* Sr3Pd2Au2Si4 (Immm, No. 71): r2SCAN meta-GGA E_f -0.8 eV/atom
* CaScAgSn (F-43m, No. 216): r2SCAN meta-GGA real part of the dielectric function at 633 nm 1.1, imaginary dielectric function ε2(633 nm) 13
* CaLa4Y2 (R-3m): r2SCAN meta-GGA V/N 38 Å³/atom
* BaMg2Zn4Al (R-3m, No. 166): r2SCAN meta-GGA average QTAIM atomic volume of Ba 31.2 Å^3, average QTAIM atomic volume of Mg 8.0 Å^3, average QTAIM atomic volume of Zn 27.5 Å^3, average QTAIM atomic volume of Al 17.7 Å^3
* Ca2Ga3 (Fdd2, No. 43): r2SCAN meta-GGA V/N 23 Å³/atom
* K2TlBr3 (Immm): r2SCAN shifted to the HSE06 gap + SOC refractive index along the a axis at 589 nm 1.87, refractive index along the b axis at 589 nm 1.94, c-axis refractive index at 589 nm 1.87
* LaNi2GeP (P4/nmm, No. 129): r2SCAN meta-GGA nearest-neighbour Ni–P distance 2.32 Å, nearest-neighbour Ni–Ge distance 2.42 Å, nearest-neighbour La–Ni distance 3.08 Å
* NaB3S5 (P1, No. 1): r2SCAN meta-GGA B 2p orbital occupancy per atom 2.3, S 3p orbital occupancy per atom 4.4, centroid of the occupied S 3p PDOS (E_VBM = 0) -2.60 eV
* LaRhIn3 (Pnma, No. 62): r2SCAN meta-GGA mean net atomic charge of La from Bader analysis 1.41 e, mean net atomic charge of Rh from Bader analysis -1.11 e, mean net atomic charge of In from Bader analysis -0.10 e
* Dy2SiO4Se (Pbcm, No. 57): r2SCAN meta-GGA electric field gradient (EFG) Vzz at silicon nuclei 2.34 ×10²¹ V/m², quadrupole asymmetry parameter for silicon 0.14, electric field gradient (EFG) Vzz at selenium nuclei 4.43 ×10²¹ V/m², quadrupole asymmetry parameter for selenium 0.84
* Ti2VCo3 (P4/mmm, No. 123): r2SCAN meta-GGA spontaneous magnetization 0.59 T, spin polarisation P(EF) 62 %
* Ti6SiAs2 (P-62m): r2SCAN meta-GGA nearest-neighbour Ti–Si distance 2.47 Å, nearest-neighbour Ti–As distance 2.58 Å
* Ni4Pd3Pt2 (C2/m, No. 12): r2SCAN meta-GGA V/N 13 Å³/atom
* Mg2In3CrS8 (R-3m): r2SCAN shifted to the HSE06 gap ordinary-ray index of refraction at a wavelength of 589 nm 2.56, c-axis refractive index at 589 nm 2.62
* Bi2SiO5 (C2/c, No. 15): r2SCAN meta-GGA V/N 15 Å³/atom
* MgZrPt2Zn2 (P-3m1, No. 164): r2SCAN meta-GGA density of states at the Fermi energy 0.53 per eV per atom
* La2Pd8P (Amm2, No. 38): r2SCAN meta-GGA density of states at the Fermi energy 0.39 per eV per atom
* In3Si23 (Pm-3n, No. 223): r2SCAN meta-GGA In 5s projected DOS at the Fermi level (states/eV per In atom) 0.019, In 5p projected DOS at the Fermi level (states/eV per In atom) 0.62, Si 3p projected DOS at the Fermi level (states/eV per Si atom) 0.12
* Tl2HfI5Cl (I4mm, No. 107): r2SCAN+rVV10 mean net atomic charge of Tl from Bader analysis 0.71 e, mean net atomic charge of Hf from Bader analysis 2.16 e, mean net atomic charge of I from Bader analysis -0.58 e, mean net atomic charge of Cl from Bader analysis -0.69 e
* AlV4S8 (F-43m): r2SCAN meta-GGA relative change in magnetic moment per unit volumetric strain, (dM/M)/(dV/V) 0.28, inverse volume compressibility 82.0 GPa
* BaLaAgTeS2 (Cmcm): r2SCAN+rVV10 ∂Eg/∂p 36.8 meV/GPa, calculated bandgap volume deformation potential αV -1.31 eV, calculated change in the smallest direct energy gap per unit volumetric strain -1.48 eV, inverse volume compressibility 35.5 GPa
* MgHfRh2Ga2 (P-3m1): r2SCAN meta-GGA magnitude of CQ(Ga) 51.9 MHz, position of the highest-frequency peak in the gallium NQR spectrum 26.0 MHz
* C5H9Br3O2 (P21/m): r2SCAN+rVV10 hole effective mass at 5 degrees from the crystallographic a direction 1.5 m_0, mh* along b 9.2 m_0, hole effective mass mh* at 5° from the (001) normal 24 m_0
* AsP3 (Cm): HSE06 hybrid DFT calculated Eg 0.4 eV